PET-MAD-S 1.6 (machine-learned potential) gives a neutral Ta-on-Se antisite in a sheet of TaSe2 (36-atom cell, Se-rich) an E_form of 6.7 eV.

BEEF-vdW gives hexagonal MgCuP (10-10) (space group P-62m, No. 189) (21.7-Å-thick slab) (remark: doubtful) a work function of 3.3 eV.